Calculated properties

We ran r²SCAN+rVV10 on a (11-20) slab in vacuum with 10 cation layers cleaved from bulk wurtzite ZnO (space group P6_3mc) (1 NH3 adsorbed on each surface per 29 Å² cell) (remark: not checked against measurements) and found that its surface stress fxx (x along the 5.20 Å cell edge, tensile > 0) is -0.10 N/m, its surface stress τ transverse to the 5.20 Å unit-cell edge (τ > 0 tensile) is 0.36 N/m and its surface shear stress magnitude along the 5.20 Å cell vector is 0.00 N/m.